According to hybrid DFT (HSE06), PdRhIrS₄ (Imma) has a theoretical energy gap of 0.00 eV.

According to DFT (r2SCAN), Tb₃Rh₄Ge₁₃ (Pm3̄n) (remark: 4f levels left out) has a theoretical energy gap of 0.00 eV.

According to hybrid DFT (HSE06), NiNp₃O₁₀ (P1̄) has a theoretical energy gap of 2.89 eV.

At the hybrid DFT (HSE06) level, CaMg₃₀NiO₃₂ (P4/mmm) shows a theoretical energy gap of 5.63 eV.

At the hybrid DFT (HSE06) level, Rb₂GaTiCl₆ (C2/m) shows a theoretical energy gap of 2.79 eV.

At the DFT (r2SCAN) level, Ru₃Al₂B₂ (Cmmm) shows a theoretical energy gap of 0.00 eV.

According to hybrid DFT (HSE06), Li₄SmDy₃S₈ (R3̄m) (remark: 4f levels left out) has a theoretical energy gap of 2.79 eV.

At the hybrid DFT (HSE06) level, Cs₄U₃NpS₁₂ (Im3̄m) shows a theoretical energy gap of 1.33 eV.

Experimentally, ZnSe (F-43m) has a band gap of 2.8 eV (0 K). At the hybrid DFT (HSE06) level, zinc selenide shows a theoretical energy gap of 2.42 eV.

According to hybrid DFT (HSE06), C10H22PPt (P-1) has a theoretical energy gap of 4.04 eV.

According to hybrid DFT (HSE06), Na2TlFeF6 (R3) has a theoretical energy gap of 4.18 eV.

At the DFT (r2SCAN) level, MoCo (R-3m) shows a theoretical energy gap of 0.00 eV.

According to hybrid DFT (HSE06), Ba₂CdPoO₆ (Fm3̄m) has a theoretical energy gap of 0.89 eV.

According to hybrid DFT (HSE06), KTl₃F₆ (I4/m) has a theoretical energy gap of 4.51 eV.

According to hybrid DFT (HSE06), Rb₄Ce₃PaS₈ (R3̄m) has a theoretical energy gap of 0.00 eV.

According to hybrid DFT (HSE06), RbLaTe₄ (P4/nbm) has a theoretical energy gap of 1.00 eV.